Simulation summary

With r2SCAN+rVV10, we obtain for the point defect V_Ga⁰ (site 2 of 2) in defect chalcopyrite zinc thiogallate (simulation box of 35 atoms) a net spin magnetization integrated over the cell of 3 μ_B and a maximum spin magnetic moment on a single atom of 0.370 μ_B.

With optB86b-vdW, we obtain for the point defect V_In⁰ in AlInPAs in P3m1, trigonal (simulation box of 36 atoms) (remark: doubtful) a net spin magnetization integrated over the cell of 0.496 μ_B and a maximum spin magnetic moment on a single atom of 0.088 μ_B.

Calculations on the point defect Cd_Na (3-fold site) in anticotunnite sodium sulfide (on 1 of 16 sublattice sites) with PBE (remark: doubtful) yield a net spin magnetization integrated over the cell of 0.259 μ_B and a maximum spin magnetic moment on a single atom of 0.099 μ_B.

Calculations on the point defect V_Mn⁰ in MnTiO₃-II (simulation box of 40 atoms) with WC yield a net spin magnetization integrated over the cell of 3 μ_B and a maximum spin magnetic moment on a single atom of 3.758 μ_B.

With LDA, we obtain for the point defect V_N⁰ (site 1 of 4) in GeSi₂N₄ in P2₁/m, monoclinic (simulation box of 28 atoms) (remark: doubtful) a net spin magnetization integrated over the cell of 0.291 μ_B and a maximum spin magnetic moment on a single atom of 0.115 μ_B.

With PBE, we obtain for the point defect W_Nb in zircon-type BNbO₄ (on 1 of 6 sublattice sites) a net spin magnetization integrated over the cell of 1 μ_B and a maximum spin magnetic moment on a single atom of 0.373 μ_B.

With r2SCAN+D3(BJ)-ATM, we obtain for the point defect V_Al⁰ (site 1 of 3) in GaAl₃O₆ in Cm, monoclinic (simulation box of 30 atoms) a net spin magnetization integrated over the cell of 3 μ_B and a maximum spin magnetic moment on a single atom of 0.639 μ_B.

With revPBE, we obtain for the point defect Ge_Al (site 1 of 2) in rhombohedral aluminum carbide in R3̄m, rhombohedral (on 1 of 16 sublattice sites) (remark: doubtful) a net spin magnetization integrated over the cell of 0.080 μ_B and a maximum spin magnetic moment on a single atom of 0.002 μ_B.